Atomic site-swapping disorder in CaSi (No. 63) (long-range order parameter 0.75, where 1 is ordered and 0 random) was studied in DFT (PBEsol) (remark: the lattice partly rebuilt itself on relaxing; a cell changed shape, which a film might not allow), where its closest Ca···Ca contact equals 3.07 angstrom, its closest Ca···Si contact equals 2.70 angstrom and its closest Si···Si contact equals 2.30 angstrom.